{"compound": "t-zirconia", "system": "ion: Cu, by: interstitial, directions: 1", "method": "a search for hops corrected in HSE06 (with a learned potential, which alone relaxed some or all structures)", "remark": "here with no correction for the supercell's size", "HSE06 migration barrier of interstitial Cu along the lowest-energy path [eV]": 1.49}
{"compound": "Ba2SrBeO4", "space_group": "P21/c", "method": "r2SCAN+rVV10", "K0 [GPa]": 83}
{"compound": "(100) Cu3 O8 Ti3 surface", "space_group": "P4332", "method": "r2SCAN", "surface formation energy [J/m2]": 0.67}
{"compound": "MgIr5PtZnGa4", "space_group": "Imm2", "method": "r2SCAN", "density [g/cm3]": 15.14, "ΔE vs. competing phases [meV per atom]": 27, "E_coh per atom [eV atom⁻¹]": 5.17, "total DOS at the Fermi energy [per eV per atom]": 0.16}